Simulation summary

## 3C-SiC, doped with 10^18.05 cm⁻³ B, grown at 1800 °C with anion share 1
r²SCAN results
log10 of the holes per cm³: 17.84
acceptor level: 0.112 eV
log10 of the compensating charge per cm³: 14.34
supersaturation: -0.485 eV